Computed values

[r²SCAN+rVV10] Fe3Co2Pd (space group P4/mmm): calculated energy gap = 0.0 eV
[r2SCAN meta-GGA] InSbTe4(100) slab (space group C2/m), film 11.1 angstroms in thickness: calculated energy gap = 0.0 eV